Task: estimate the r2SCAN+rVV10 result for SiMe3(OH) adsorbed on Ru(0001), with a quarter layer of O in hcp hollows (2×2) (coverage 0.99 per nm², intact).
Answer: shortest bond length between an O atom of the adsorbate and an Ru atom of the surface 2.22 angstrom, shortest H-bond donated by the adsorbate (O–H···O, H···acceptor distance) 2.04 angstrom, largest adsorption-induced change in Si-O bond length 0.048 angstrom, largest adsorption-induced change in Si-C bond length -0.017 angstrom and largest adsorption-induced change in O-H bond length 0.015 angstrom

Q: What does rev-vdW-DF2 give for H2O adsorbed on bare RuAl(110) (coverage 1.00 per nm², intact)?
A: The shortest bond length between an O atom of the adsorbate and an Ru atom of the surface is 2.33 angstrom.